Calculated properties

Pt2Sc (#139); r²SCAN; volumetric mass density: 14.22 g/cc; atomization energy per atom: 6.09 eV per atom; total DOS at the Fermi energy: 0.61 per eV per atom
LaNaNb4O12 (#139); r²SCAN; volumetric mass density: 4.93 g/cc; formation energy ΔEcp relative to the most competing phases: 26 meV atom⁻¹; atomization energy per atom: 6.61 eV per atom
BScSi (#74); r²SCAN; volumetric mass density: 3.59 g/cc; formation energy ΔEcp relative to the most competing phases: 127 meV atom⁻¹; atomization energy per atom: 5.58 eV per atom; total DOS at the Fermi energy: 0.16 per eV per atom
BeBrF (#36); r²SCAN+rVV10; volumetric mass density: 3.22 g/cc; formation energy ΔEcp relative to the most competing phases: 8 meV atom⁻¹; atomization energy per atom: 4.41 eV per atom
CoLi2O3 (#12); r²SCAN+U; volumetric mass density: 4.20 g/cc; formation energy ΔEcp relative to the most competing phases: -11 meV atom⁻¹
H2SeSi (#52); r²SCAN+D4; volumetric mass density: 2.62 g/cc; formation energy ΔEcp relative to the most competing phases: -4 meV atom⁻¹
(C4H8Se2)(C2I2) (#12); r²SCAN+D4; volumetric mass density: 2.84 g/cc; formation energy ΔEcp relative to the most competing phases: 321 meV atom⁻¹
MgSb2O6 (P42/mnm); r²SCAN; volumetric mass density: 5.99 g/cc; formation energy ΔEcp relative to the most competing phases: -139 meV atom⁻¹; atomization energy per atom: 4.60 eV per atom [experiment: density = 5.99 g/cm³ (byströmite, calculated from X-ray cell)]
thallium indium ditelluride (TlInTe2) (#119); GGA-PBE; volumetric mass density: 6.54 g/cc; formation energy ΔEcp relative to the most competing phases: 54 meV atom⁻¹; atomization energy per atom: 2.60 eV per atom
AuPTe4Tl2 (#121); r²SCAN+rVV10; volumetric mass density: 7.92 g/cc; atomization energy per atom: 2.83 eV per atom; total DOS at the Fermi energy: 0.113 per eV per atom
BiCoO(AsO4) (P-1); r²SCAN+U; volumetric mass density: 6.56 g/cc; formation energy ΔEcp relative to the most competing phases: -16 meV atom⁻¹
Au3LaSb2 (#129); r²SCAN; volumetric mass density: 11.45 g/cc; formation energy ΔEcp relative to the most competing phases: 55 meV atom⁻¹; atomization energy per atom: 3.77 eV per atom; total DOS at the Fermi energy: 0.26 per eV per atom
BiAu2InO4 (C2/c); r²SCAN+rVV10; volumetric mass density: 10.00 g/cc; atomization energy per atom: 4.00 eV per atom
FeLu2Mn3 (#40); r²SCAN; volumetric mass density: 8.87 g/cc; atomization energy per atom: 3.88 eV per atom; total DOS at the Fermi energy: 1.017 per eV per atom
BaCd3K2 (#194); r²SCAN; volumetric mass density: 3.96 g/cc; formation energy ΔEcp relative to the most competing phases: 131 meV atom⁻¹; atomization energy per atom: 1.25 eV per atom; total DOS at the Fermi energy: 0.68 per eV per atom
CsF6LaRb2 (#146); r²SCAN; volumetric mass density: 3.94 g/cc; atomization energy per atom: 4.65 eV per atom